Calculated properties

C12H18MoN6O3 [R-3]; r2SCAN+rVV10; bulk over shear modulus 2.41; longitudinal sound speed 3.76 km/s; transverse sound speed 1.94 km/s; mean sound speed 2.18 km/s; Debye temperature 314 K; minimum lattice thermal conductivity 1.0 W/(m K)